DFT results

We ran GGA-PBEsol on CaMgSeS [Amm2] (remark: doubtful: the cell and its end members may not have kept one structure) and found that its energy of mixing from CaMgS2 and CaMgSe2 in the Cmcm structure is 17.54 meV/atom.